DFT results

Pb3CdSn2Te4Se2 (space group Cmmm, #65)
functional: GGA-PBEsol
ΔEf: -0.34 eV/atom